Within rev-vdW-DF2//r2SCAN+rVV10, the reaction Al(CH3)* + F* + Al(CH3)3(g) → Al(CH3)2* + AlF(CH3)2(g) at a top Al atom (originally bonded to 3 O and 3 F) on F-terminated α-Al2O3(0001) (15.3 F/nm²) (A = 1.37 nm² per surface cell) (remark: not checked against measurements) is found to have a reaction energy for uptake of the ligand of 1.04 eV. Within HSE06-D3(BJ)//r2SCAN+rVV10, the reaction Co(py)* + pyridine(g) → Co(py)2* (py = pyridine) at the added Co atom (originally bonded to 4 Cl) on CoCl2(10-14) surface with one added formula unit of CoCl2 (A = 1.49 nm² per surface cell) (remark: not checked against measurements) is found to have a reaction energy for uptake of the ligand of -0.76 eV. The reaction Mn(hfac)* + Cl* + Hhfac(g) → Mn(hfac)2* + HCl(g) at a top Mn atom (originally bonded to 5 Cl) on (10-14) facet of MnCl2 (A = 1.58 nm² per surface cell) was studied in r2SCAN+rVV10 (remark: not checked against measurements), where its reaction energy for uptake of the ligand equals -0.08 eV. Within HSE06-D3(BJ)//r2SCAN+rVV10, the reaction Ni(py)* + pyridine(g) → Ni(py)2* (py = pyridine) at the added Ni atom (originally bonded to 4 Cl) on NiCl2(10-14) with one added NiCl2 unit (1.44 nm² cell) (remark: not checked against measurements) is found to have a reaction energy for uptake of the ligand of -1.07 eV.